Calculated properties

bare Cu(111), surface Cu atom (bonded to 9 Cu, and to N of the adsorbate; 0.2 Å above the adsorbate-free surface's top heavy atom) beside intact adsorbed As(NMe2)3, coverage 1.14 per nm² by r2SCAN on r2SCAN+rVV10 geometries → ground-state Bader charge of Cu 0.15 e, Bader charge of Cu with the core hole (hole charge included) 0.65 e